{"compound": "Hf4GaSn2N2", "space_group": "P-6m2", "method": "r2SCAN meta-GGA", "bulk modulus B [GPa]": 135}
{"compound": "Li2IrGe", "space_group": "F-43m, no. 216", "method": "GGA-PBEsol", "shear elastic modulus [GPa]": 45, "Young's modulus (Y) [GPa]": 121}